DFT results

| crystal | symmetry | case | theory | remark | result |
|---|---|---|---|---|---|
| TaW | P2/m | +1% uniaxial strain along [100], other dimensions held | r²SCAN | - | nearest-neighbor distance averaged over all atoms 2.752 angstrom; smallest first-neighbour distance of tantalum 2.743 angstrom; maximum distance from Ta to its first-shell neighbors 3.348 angstrom |
| TiSnS2Se2 | No. 10 | using the TiPtS2Se2 cell parameters | PBE+D3(BJ) | - | nearest-neighbor distance averaged over all atoms 2.483 angstrom; average distance from the Sn site to its 6 nearest neighbors 2.608 angstrom |
| MnCrAl2 | Fm-3m | on the lattice of MnCrGa2 | DFT-LDA | - | nearest-neighbor distance averaged over all atoms 2.522 angstrom; average distance from the Al site to its 8 nearest neighbors 2.522 angstrom |
| AgGaSeTe | No. 156 | -2.4% strain along [0001], no Poisson relaxation | GGA-PBEsol | - | nearest-neighbor distance averaged over all atoms 2.733 angstrom; smallest first-neighbour distance of silver 2.770 angstrom; maximum distance from Ag to its first-shell neighbors 3.133 angstrom |
| Al6Ga2P7N | No. 8 | under +3% shear between [001] and [010] | GGA-PBE | - | nearest-neighbor distance averaged over all atoms 2.236 angstrom; smallest first-neighbour distance of aluminum 1.953 angstrom |
| TaTiC2 | No. 123 | +2.4% strain along [100], no Poisson relaxation | GGA-PBEsol | - | nearest-neighbor distance averaged over all atoms 2.180 angstrom; smallest first-neighbour distance of titanium 2.180 angstrom; maximum distance from Ti to its first-shell neighbors 2.219 angstrom |
| Ta7Co6 μ phase | - | under +0.75% shear between [0001] and [11-20] | GGA-PBEsol | - | nearest-neighbor distance averaged over all atoms 2.525 angstrom; smallest first-neighbour distance of tantalum 2.490 angstrom; maximum distance from Ta to its first-shell neighbors 3.127 angstrom |
| KFeSe2 | C2/c | +3% biaxial strain in the (001) plane, other dimensions held | GGA-PBE | not the ground state | nearest-neighbor distance averaged over all atoms 2.625 angstrom; smallest first-neighbour distance of potassium 3.484 angstrom; maximum distance from K to its first-shell neighbors 3.676 angstrom |
| BaSrZr2O6 | No. 38 | under +2.25% shear between [100] and [010] | GGA-PBEsol | - | nearest-neighbor distance averaged over all atoms 2.212 angstrom; smallest first-neighbour distance of barium 2.900 angstrom; maximum distance from Ba to its first-shell neighbors 3.035 angstrom |
| Mo2S3Se | - | 2D sheet, uniaxially strained by +1.5% along a shortest lattice vector, transverse dimensions unchanged | r²SCAN | - | nearest-neighbor distance averaged over all atoms 2.424 angstrom; geometric thickness (center to center of the outermost atoms) 3.244 angstrom; smallest first-neighbour distance of molybdenum 2.395 angstrom; maximum distance from Mo to its first-shell neighbors 2.535 angstrom |
| ZrNi4As2 | No. 136 | biaxially strained by +2% in the (001) plane, cell otherwise fixed | GGA-PBEsol | - | nearest-neighbor distance averaged over all atoms 2.429 angstrom; smallest first-neighbour distance of zirconium 2.854 angstrom; maximum distance from Zr to its first-shell neighbors 3.140 angstrom |
| TiCrN2 | No. 10 | under +3% shear between [001] and [010] | GGA-PBEsol | - | nearest-neighbor distance averaged over all atoms 2.017 angstrom; smallest first-neighbour distance of titanium 2.015 angstrom; maximum distance from Ti to its first-shell neighbors 2.147 angstrom |
| RbAu2Br3 | Cmcm | on the lattice of CsAu2Br3 | GGA-PBE | - | nearest-neighbor distance averaged over all atoms 2.827 angstrom; average distance from the Rb site to its 8 nearest neighbors 3.719 angstrom |
| ZnCdSeTe | No. 25 | +2% strain along [010], no Poisson relaxation | GGA-PBEsol | - | nearest-neighbor distance averaged over all atoms 2.601 angstrom; smallest first-neighbour distance of selenium 2.506 angstrom; maximum distance from Se to its first-shell neighbors 2.660 angstrom |
| TiSSe | No. 156 | using the HfSSe cell parameters | PBE+D3(BJ) | - | nearest-neighbor distance averaged over all atoms 2.508 angstrom; average distance from the Ti site to its 6 nearest neighbors 2.536 angstrom |
| rhombohedral BiAlO3 | R3c | +2.4% uniaxial strain along [0001], other dimensions held | GGA-PBEsol | - | nearest-neighbor distance averaged over all atoms 1.972 angstrom; smallest first-neighbour distance of oxygen 1.889 angstrom |
| SrTiO3 | No. 140 | using the SrZrO3 cell parameters | GGA-PBE | - | nearest-neighbor distance averaged over all atoms 2.233 angstrom; average distance from the Ti site to its 6 nearest neighbors 2.069 angstrom |
| BaZrFe4P4 | No. 12 | biaxially strained by +1.6% in the (100) plane, cell otherwise fixed | GGA-PBE | - | nearest-neighbor distance averaged over all atoms 2.372 angstrom; smallest first-neighbour distance of zirconium 3.042 angstrom; maximum distance from Zr to its first-shell neighbors 3.151 angstrom |
| ZrSn3C4 | P-43m | +1.5% uniaxial strain along [001], other dimensions held | GGA-PBEsol | - | nearest-neighbor distance averaged over all atoms 2.192 angstrom; smallest first-neighbour distance of carbon 2.188 angstrom; maximum distance from C to its first-shell neighbors 2.201 angstrom |
| TaWAs2 | No. 25 | biaxially strained by -3.6% in the (100) plane, cell otherwise fixed | r²SCAN | - | nearest-neighbor distance averaged over all atoms 2.509 angstrom; smallest first-neighbour distance of tungsten 2.501 angstrom; maximum distance from W to its first-shell neighbors 2.510 angstrom |
| IrP2 | P21/c | on the lattice of IrAs2 | GGA-PBEsol | - | nearest-neighbor distance averaged over all atoms 2.391 angstrom; average distance from the P site to its 4 nearest neighbors 2.451 angstrom |
| Sb2Se2Te | - | sheet, -3% biaxial strain in its plane | r²SCAN | - | nearest-neighbor distance averaged over all atoms 2.852 angstrom; geometric thickness (center to center of the outermost atoms) 7.343 angstrom; smallest first-neighbour distance of selenium 2.782 angstrom; maximum distance from Se to its first-shell neighbors 2.782 angstrom |
| SnCl2 | No. 12 | using the VCl2 cell parameters | rVV10 | - | nearest-neighbor distance averaged over all atoms 2.731 angstrom; average distance from the Sn site to its 6 nearest neighbors 2.734 angstrom |
| Fe6Co6PtNi | No. 99 | biaxially strained by +1% in the (100) plane, cell otherwise fixed | GGA-PBE | - | nearest-neighbor distance averaged over all atoms 2.471 angstrom; smallest first-neighbour distance of nickel 2.487 angstrom; maximum distance from Ni to its first-shell neighbors 2.494 angstrom |